First-principles data

Crystal, Space group, Method, Remark, Energy of mixing from TiS and HfS in the P-6m2 structure [meV/atom]
TiHf5S6, P-62m, rev-vdW-DF2, doubtful: it includes the strain energy of another functional's geometry, -5.015